DFT results

Calculations on the reaction CH2C(O)CHC(CH)O* + O* → CH2C(O)CHC(C)O* + OH* on Rh(211) with r²SCAN+rVV10//rev-vdW-DF2 (remark: the same calculation in rev-vdW-DF2 missed its lab check; the slab's lower magnetic state isn't used) yield a barrier height from the separately adsorbed reactants of 1.51 eV.
With PBE0-D3(BJ)//ωB97X-D3(BJ), we obtain for gaseous SiCl2(NHtBu) (name: (tert-butylamido)dichlorosilicon) (remark: not checked against measurements) a vertical ionization potential of 7.97 eV, an IP_ad of 6.71 eV, a vertical EA of 1.06 eV, an AEA of 2.09 eV and a vertical photodetachment energy of the anion of 3.04 eV.
Calculations on gaseous CoBr(CO)3⁺ (doublet, cation of: bromotricarbonylcobalt) with ωB97M-V//ωB97X-D3(BJ) (remark: a ground state's spin is unsure) yield an electronic spin-state splitting E_quartet − E_doublet of -0.08 eV.
Calculations on a metal with a share of the trapped electrons at an O vacancy (charge 0) in amorphous oxide of In and Ga in the atomic ratio 2:1 with HSE06 ΔSCF on r²SCAN geometries (remark: not checked against measurements; a learned potential made the glass; some sites may ionize in a larger cell; some sites include a lasting rearrangement of the glass) yield an average In 3d binding energy shift for 10 sites occupied by In, with respect to the In average in the defect-free film of -0.45 eV, an In 3d BE shift vs. the defect-free film's In mean (lowest of 10 In sites) of -0.85 eV, a maximum ΔEB(In 3d) over 10 In-occupied sites, referenced to the mean for In in the defect-free film of 0.00 eV, a 1-sigma scatter of the In 3d core-electron binding energy shift (ΔCEBE) across 10 sites where the atom concerned is indium of 0.28 eV, a ΔEB(In 3d) relative to the In average in the defect-free film (mean of the 5 sites coordinated to 4 O) of -0.50 eV and a ΔEB(In 3d) relative to the In average in the defect-free film (mean of the 4 sites coordinated to 5 O) of -0.45 eV.
Calculations on the clean RuAl(110) surface after uptake of 12.0 N atoms/nm² (1.00 nm² cell) with rev-vdW-DF2//r²SCAN+rVV10 (remark: a rebuilt layer, which a real surface needn't reach; r2SCAN+rVV10 missed its lab check on level shifts; r2SCAN+rVV10's magnetism here may be an artefact) yield a Φ of 4.93 eV and a work function change relative to the unmodified surface of 0.00 eV.
Calculations on an In atom (bonded to 5 O and 1 H; to 5 O without the defect; 2.24 Å from the defect) at an O vacancy holding one H (charge -1; as H on metal; the missing O was bonded to 2 Ga and 1 Zn; nearest metals In at 2.0 Å, In at 2.1 Å, In at 2.4 Å, Ga at 2.8 Å and Ga at 3.5 Å) in amorphous form of InGaZnO4 with r²SCAN (remark: not checked against measurements; a learned potential made the glass; it may ionize in a larger cell; metals trap two of the electrons, and in HSE06 such forms are almost never as stable as charge +1; without the cell's charged background, about 0.2 eV higher per unit of positive charge; with the core hole its sign may differ) yield an initial-state In 1s core-level shift (CLS) from the mean In binding energy in the defect-free film of -0.06 eV and a ΔEB(In 1s, initial state) with respect to the same site in the defect-free cell of -0.47 eV.
With r²SCAN, we obtain for GaN with dual cation substitution by Zn (8.33%) and Ta (4.17%) in the layered-hexagonal (h-BN-type) phase, layers held planar (stress-free, one quasi-random Ga42Zn4Ta2N48 cell) (remark: not checked against measurements) a total energy difference with respect to the wurtzite phase of 420.9 meV per formula unit.
Calculations on the reaction SiH3I* → SiH3* + I* on Si-terminated C54-TiSi2(111) with rev-vdW-DF2 (remark: this method missed its lab check; it probably has a faster way to split) yield an Ea,app (from the gas-phase reactant) of -0.12 eV.
Calculations on a Si vacancy with added 3 H near the interface of SiO2 on the polar faces of 4H-SiC (3.2 Å into the 4H-SiC from interface 1, the Si face, (0001), of 4H-SiC against SiO2) with HSE (remark: one site in one model; the defect moves or rebonds away from this site; not checked against measurements) yield an E_bind(3 H) referenced to free atoms, positive for binding, q = +1 for both initial and final states of 9.73 eV, an E_bind(3 H) referenced to free atoms, positive for binding, q = 0 for both initial and final states of 12.37 eV, a binding energy (positive if bound) relative to 3 free H atoms (Fermi level at the VBM of 4H-SiC) of 8.92 eV and a binding energy (positive if bound) relative to 3 free H atoms (Fermi level at mid-gap of 4H-SiC) of 11.82 eV.
With rev-vdW-DF2, we obtain for CH3C(C)CHCC adsorbed on O-precovered Ru(0001) with 11.8 O atoms per nm² (1.02 nm² cell) a Bader charge on the adsorbate (net) of -0.48 e, an adsorption-induced work function change of -1.36 eV and a highest adsorbate normal-mode frequency (harmonic approximation) of 3091 cm^-1.
With rev-vdW-DF2, we obtain for the reaction Ir(CH3C(O)CC(CH3)O)(acac)2* → Ir(acac)2* + CH3C(O)CC(CH3)O* on Ir(211) (acac: acetylacetonate) (remark: this method missed its lab check; the barrier may be too low, as DFT didn't follow the whole path) a transition-state energy relative to the adsorbed reactant of 0.33 eV.
Calculations on the gas-phase oxygen atom transfer reaction PtCl2(CO) + N2O → PtOCl2(CO) + N2 with PBE0-D3(BJ)//ωB97X-D3(BJ) (remark: the same calculation in ωB97M-V missed its lab check on activation energies; strong spin-orbit coupling is left out) yield a ΔHTS (T = 298 K, triplet, step 1/2, rel. to separated reactants) of 186.2 kJ mol⁻¹.